DFT results

Crystal & Symmetry & Functional & Mean plasma frequency [eV] \\
\hline
TaCoSi & Pnma & r2SCAN, from the Fermi surface & 1.48 \\
LaNi$_{2}$Rh$_{3}$ & P6/mmm & r2SCAN, from the Fermi surface & 4.67 \\
Co$_{3}$GaGe$_{2}$ & P6/mmm & r2SCAN, from the Fermi surface & 3.19 \\
LaNiSi & I4$_{1}$md & r2SCAN, from the Fermi surface & 2.72 \\
SrCu$_{2}$Al$_{2}$ & I4/mmm & r2SCAN, from the Fermi surface & 5.97 \\
Hf$_{2}$NiAl$_{3}$ & R$\bar{3}$m & r2SCAN, from the Fermi surface & 2.32 \\
rhodium aluminide & P2$_{1}$3 & r2SCAN, from the Fermi surface & 1.36 \\
LaRu$_{2}$Si$_{2}$ & I4/mmm & r2SCAN, from the Fermi surface & 4.20 \\